We ran r2SCAN meta-GGA on Sn4S7O in R3 and found that its formation energy is -0.34 eV atom⁻¹.